Simulation summary

According to RPBE, tetragonal Na<sub>2</sub>MgGeO<sub>4</sub> (100) in I-4 has a RPBE adsorption energy of H of 0.25 eV. According to r2SCAN meta-GGA, MgNb2Ir2Zn3 in I-42d has a ρ<sub>calc</sub> of 10.89 g cm⁻³, an energy above the convex hull of competing phases of 60 meV/atom and an E<sub>coh</sub> per atom of 4.53 eV per atom.